DFT results

Within DFT-r2SCAN, LaYMgGa (F-43m) is found to have an imaginary part of the interband dielectric function at 3 eV of 15 and an imaginary part of the interband dielectric function at 5 eV of 4.5. Within DFT-r2SCAN, BaSrGe3 (#63) is found to have a Re ε_r at 633 nm wavelength of -0.37 and an imaginary permittivity ε″ at 633 nm of 11.